DFT results

Q: What does r2SCAN+rVV10 give for the reaction H* + H* → H2(g) (recombinative desorption) at neighbouring atoms of two dimers in one row (Ge-H and Ge-H) on otherwise clean Si(001)-2×1, with its top three layers of Ge (2.36 nm² cell)?
A: The H-H distance at the transition state (a bond that the reaction forms) is 0.84 Å, the Ge-H distance at the transition state (a bond that the reaction breaks, shorter of two) is 2.08 Å, the Ge-H distance at the transition state (a bond that the reaction breaks, longer of two) is 2.10 Å and the lower bound on the transition state's imaginary frequency is 85 cm-1.

Q: What does r2SCAN+rVV10 give for the reaction CHO2* + H* → H2 + CO2* at a full inhibitor layer of HCOOH (bound by HCOOH + OH* → CHO2* + H2O; 4.5 per nm²) on amorphous Al₂O₃ with 7.2 OH per 100 Å² of surface (1.11 nm² surface unit cell) (remark: one patch of a glass that a learned potential made; the slab has a lower form)?
A: The H-H distance at the transition state (a bond that the reaction forms) is 0.87 Å, the C-H distance at the transition state (a bond that the reaction breaks) is 1.61 Å, the O-H distance at the transition state (a bond that the reaction breaks) is 1.42 Å and the lower bound on the transition state's imaginary frequency is 776 cm-1.

Q: What does r2SCAN+rVV10 give for the reaction H* + H* → H2(g) (recombinative desorption) at neighbouring atoms of two dimers in one row (Ge-H and Ge-H) on otherwise clean Ge(001)-2×1 with one C atom as the first atom's dimer partner (surface cell area 2.56 nm²)?
A: The H-H distance at the transition state (a bond that the reaction forms) is 1.02 Å, the Ge-H distance at the transition state (a bond that the reaction breaks, shorter of two) is 1.86 Å, the Ge-H distance at the transition state (a bond that the reaction breaks, longer of two) is 1.87 Å and the lower bound on the transition state's imaginary frequency is 859 cm-1.

Q: What does r2SCAN+rVV10 give for the reaction H2 → H* + H* on clean C54-TiSi₂(001) surface (1.57 nm² surface unit cell) (remark: the slab has a lower form)?
A: The H-H distance at the transition state (a bond that the reaction breaks) is 1.29 Å, the lower bound on the transition state's imaginary frequency is 879 cm-1 and the zero-point correction to the transition-state energy (relative to the separated reactants) is 0.02 eV.

Task: estimate the r2SCAN+rVV10 result for the reaction O-AlEt2* + H → O-AlEt(CH2CH2)* + H2 (hydrogen abstraction by a radical; following O-H* + AlEt3 → O-AlEt2* + C2H6; the grafted Al is bonded to one O and one OH of the surface) on α-cristobalite SiO₂(101) surface with 4.9 single silanol groups/nm² (1.63 nm² surface cell).
Answer: H-H distance at the transition state (a bond that the reaction forms) 1.00 Å, C-H distance at the transition state (a bond that the reaction breaks) 1.29 Å and lower bound on the transition state's imaginary frequency 1031 cm-1

Task: estimate the r2SCAN+rVV10 result for the reaction SiH4(g) + H* → SiH3* + H2(g) (exchange with a surface group; the molecule's H atom bonds to the surface group's H atom, and the rest of the molecule stays on the surface) at a surface N atom on AlN(000-1) with adsorbed H (three-quarters of the surface atoms H-terminated, A = 1.00 nm² per cell).
Answer: H-H distance at the transition state (a bond that the reaction forms) 0.96 Å, Si-H distance at the transition state (a bond that the reaction breaks) 1.95 Å, N-H distance at the transition state (a bond that the reaction breaks) 1.40 Å and lower bound on the transition state's imaginary frequency 868 cm-1

Q: What does r2SCAN+rVV10 give for the reaction H* + H* → H2(g) (recombinative desorption) at neighbouring atoms of two dimers in one row (Ge-H and Ge-H) on Si₀.₇₅Ge₀.₂₅(001) 2×1, H-covered, strained to Si, −1.0% (surface cell area 2.36 nm²) (remark: one random arrangement of the alloy)?
A: The H-H distance at the transition state (a bond that the reaction forms) is 0.78 Å, the Ge-H distance at the transition state (a bond that the reaction breaks, shorter of two) is 2.41 Å, the Ge-H distance at the transition state (a bond that the reaction breaks, longer of two) is 2.41 Å and the lower bound on the transition state's imaginary frequency is 168 cm-1.

Task: estimate the r2SCAN+rVV10 result for the reaction Si-H* + Ge2H6 → Si-GeH2(GeH3)* + H2 on Si(100)-(2×1):H with one H per dimer atom (1.18 nm² surface unit cell).
Answer: H-H distance at the transition state (a bond that the reaction forms) 0.89 Å, Ge-Si distance at the transition state (a bond that the reaction forms) 3.15 Å, Si-H distance at the transition state (a bond that the reaction breaks) 1.89 Å, Ge-H distance at the transition state (a bond that the reaction breaks) 1.88 Å and lower bound on the transition state's imaginary frequency 564 cm-1

Task: estimate the r2SCAN+rVV10 result for the reaction H* + H* → H2(g) (recombinative desorption) at neighbouring atoms of two dimers in one row (Ge-H and Ge-H) on H-covered Ge(001)-2×1 (2.56 nm² cell).
Answer: H-H distance at the transition state (a bond that the reaction forms) 0.91 Å, Ge-H distance at the transition state (a bond that the reaction breaks, shorter of two) 1.98 Å, Ge-H distance at the transition state (a bond that the reaction breaks, longer of two) 1.98 Å and lower bound on the transition state's imaginary frequency 83 cm-1

Q: What does r2SCAN+rVV10 give for the reaction H* + H* → H2(g) (recombinative desorption) at the two atoms of one dimer (Ge-H and Sn-H) on otherwise adsorbate-free Ge(001)-(2×1) (surface cell area 2.56 nm²) (remark: the surface rearranged as it relaxed)?
A: The H-H distance at the transition state (a bond that the reaction forms) is 1.13 Å, the Ge-H distance at the transition state (a bond that the reaction breaks) is 1.67 Å, the Sn-H distance at the transition state (a bond that the reaction breaks) is 2.31 Å and the lower bound on the transition state's imaginary frequency is 1156 cm-1.

Q: What does r2SCAN+rVV10 give for the reaction SiH3* + H* → SiH2* + H2(g) (elimination from an adsorbed fragment; the group's H leaves with the other site's H, and its Si atom bonds to that site) at an atom of a step's edge and a top atom bonded to it (Si-SiH3 and C-H) on 4H-polytype SiC, (000-1) surface with bilayer steps, remaining dangling bonds terminated by H (surface cell area 2.62 nm²)?
A: The H-H distance at the transition state (a bond that the reaction forms) is 1.13 Å, the Si-C distance at the transition state (a bond that the reaction forms) is 1.94 Å, the Si-H distance at the transition state (a bond that the reaction breaks) is 1.76 Å, the C-H distance at the transition state (a bond that the reaction breaks) is 1.40 Å and the lower bound on the transition state's imaginary frequency is 1445 cm-1.

Task: estimate the r2SCAN+rVV10 result for the reaction H* + H* → H2(g) (recombinative desorption) at two neighbouring top atoms (B-H and Ga-H) on GaN(0001) with adsorbed H (three-quarters of the surface atoms H-terminated, A = 1.05 nm² per cell).
Answer: H-H distance at the transition state (a bond that the reaction forms) 0.89 Å, B-H distance at the transition state (a bond that the reaction breaks) 1.61 Å, Ga-H distance at the transition state (a bond that the reaction breaks) 2.05 Å and lower bound on the transition state's imaginary frequency 555 cm-1

Task: estimate the r2SCAN+rVV10 result for the reaction H* + H* → H2(g) (recombinative desorption) at neighbouring atoms of two dimers in one row (Ge-H and Ge-H) on otherwise clean Ge(001)-2×1 with one As atom as the first atom's dimer partner (surface cell area 2.56 nm²).
Answer: H-H distance at the transition state (a bond that the reaction forms) 0.94 Å, Ge-H distance at the transition state (a bond that the reaction breaks, shorter of two) 1.93 Å, Ge-H distance at the transition state (a bond that the reaction breaks, longer of two) 1.94 Å and lower bound on the transition state's imaginary frequency 197 cm-1

Task: estimate the r2SCAN+rVV10 result for the reaction O-H* + O-SiH3* → (O)2SiH2* + H2 (later ligand exchange; following O-H* + SiH3(NiPr2) → O-SiH3* + HNiPr2; the grafted Si is bonded to one O of the surface) on amorphous InGaZnO₄ with 6.9×10¹⁴ OH/cm² (surface cell area 1.16 nm²) (remark: one patch of a glass that a learned potential made).
Answer: H-H distance at the transition state (a bond that the reaction forms) 1.28 Å, Si-O distance at the transition state (a bond that the reaction forms) 1.78 Å, O-H distance at the transition state (a bond that the reaction breaks) 1.06 Å, Si-H distance at the transition state (a bond that the reaction breaks) 1.93 Å and lower bound on the transition state's imaginary frequency 732 cm-1

Task: estimate the r2SCAN+rVV10 result for the reaction H(g) + H* → H2(g) (abstraction by a radical) at a surface C atom on H-covered diamond(001)-2×1 (surface cell area 1.01 nm²).
Answer: H-H distance at the transition state (a bond that the reaction forms) 0.90 Å, C-H distance at the transition state (a bond that the reaction breaks) 1.41 Å and lower bound on the transition state's imaginary frequency 911 cm-1

Q: What does r2SCAN+rVV10 give for the reaction H* + H* → H2(g) (recombinative desorption) at the two atoms of one dimer (Ge-H and Ge-H) on Ge₀.₈₇₅Sn₀.₁₂₅(001) 2×1, H-covered, strained to Ge, −1.9% (surface cell area 2.56 nm²) (remark: one random arrangement of the alloy)?
A: The H-H distance at the transition state (a bond that the reaction forms) is 1.05 Å, the Ge-H distance at the transition state (a bond that the reaction breaks, shorter of two) is 1.72 Å, the Ge-H distance at the transition state (a bond that the reaction breaks, longer of two) is 1.94 Å and the lower bound on the transition state's imaginary frequency is 1172 cm-1.

Task: estimate the r2SCAN+rVV10 result for the reaction H* + H* → H2(g) (recombinative desorption) at neighbouring atoms of two dimers in one row (Si-H and Si-H) on otherwise clean Si(001)-2×1, with one Sb atom as the first atom's partner in its dimer (2.36 nm² cell) (remark: a bare dimer is flat rather than buckled in some state).
Answer: H-H distance at the transition state (a bond that the reaction forms) 0.81 Å, Si-H distance at the transition state (a bond that the reaction breaks, shorter of two) 2.20 Å, Si-H distance at the transition state (a bond that the reaction breaks, longer of two) 2.24 Å and lower bound on the transition state's imaginary frequency 293 cm-1

Q: What does r2SCAN+rVV10 give for the reaction H* + H* → H2(g) (recombinative desorption) at neighbouring atoms of two dimers in one row (Si-H and Si-H) on otherwise clean Si(001)-2×1, with one As atom in the nearest like top site that isn't bonded to the site (2.36 nm² cell) (remark: a bare dimer is flat rather than buckled in some state)?
A: The H-H distance at the transition state (a bond that the reaction forms) is 0.82 Å, the Si-H distance at the transition state (a bond that the reaction breaks, shorter of two) is 2.19 Å, the Si-H distance at the transition state (a bond that the reaction breaks, longer of two) is 2.20 Å and the lower bound on the transition state's imaginary frequency is 355 cm-1.

Q: What does r2SCAN+rVV10 give for the reaction N-H* + PH2(tBu) → N-PH(tBu)* + H2 (PH2(tBu) = (tert-butyl)phosphine) on amorphous Si₂N₂O functionalized with NH₂ at 1.7/nm², OH at 3.4/nm² and NH at 3.4/nm² (1.18 nm² surface unit cell) (remark: one patch of a glass that a learned potential made; the slab has a lower form)?
A: The H-H distance at the transition state (a bond that the reaction forms) is 1.75 Å, the P-N distance at the transition state (a bond that the reaction forms) is 1.88 Å, the N-H distance at the transition state (a bond that the reaction breaks) is 1.04 Å, the P-H distance at the transition state (a bond that the reaction breaks) is 2.01 Å and the lower bound on the transition state's imaginary frequency is 283 cm-1.

Q: What does r2SCAN+rVV10 give for the reaction H* + H* → H2(g) (recombinative desorption) at two bonded surface atoms (Ga-H and N-H) on biaxially strained GaN(10-10) (−3.0% in plane, otherwise clean) (surface cell area 1.24 nm²)?
A: The H-H distance at the transition state (a bond that the reaction forms) is 0.94 Å, the Ga-H distance at the transition state (a bond that the reaction breaks) is 1.86 Å, the N-H distance at the transition state (a bond that the reaction breaks) is 1.55 Å and the lower bound on the transition state's imaginary frequency is 1250 cm-1.

Task: estimate the r2SCAN+rVV10 result for the reaction H* + H* → H2(g) (recombinative desorption) at neighbouring atoms of two dimers in one row (Si-H and Si-H) on otherwise clean Si(001)-2×1 with one Sn atom as the first atom's dimer partner (surface cell area 2.36 nm²).
Answer: H-H distance at the transition state (a bond that the reaction forms) 0.90 Å, Si-H distance at the transition state (a bond that the reaction breaks, shorter of two) 1.93 Å, Si-H distance at the transition state (a bond that the reaction breaks, longer of two) 2.02 Å and lower bound on the transition state's imaginary frequency 321 cm-1

Task: estimate the r2SCAN+rVV10 result for the reaction N-H* + SiH(NMe2)3 → N-Si(NMe2)3* + H2 (SiH(NMe2)3 = tris(dimethylamino)silane) on amorphous Si₃N₄ with 4.3 NH₂ and 4.3 NH per 100 Å² of surface (1.16 nm² surface unit cell) (remark: one patch of a glass that a learned potential made; the slab has a lower form).
Answer: H-H distance at the transition state (a bond that the reaction forms) 1.19 Å, Si-N distance at the transition state (a bond that the reaction forms) 1.86 Å, N-H distance at the transition state (a bond that the reaction breaks) 1.18 Å, Si-H distance at the transition state (a bond that the reaction breaks) 1.91 Å and lower bound on the transition state's imaginary frequency 1034 cm-1

Q: What does r2SCAN+rVV10 give for the reaction H* + H* → H2(g) (recombinative desorption) at two top atoms that surface each other across a trough (Ga-H and As-H) on otherwise adsorbate-free GaAs(110) surface (surface cell area 1.35 nm²)?
A: The H-H distance at the transition state (a bond that the reaction forms) is 1.23 Å, the Ga-H distance at the transition state (a bond that the reaction breaks) is 1.74 Å, the As-H distance at the transition state (a bond that the reaction breaks) is 1.72 Å and the lower bound on the transition state's imaginary frequency is 1105 cm-1.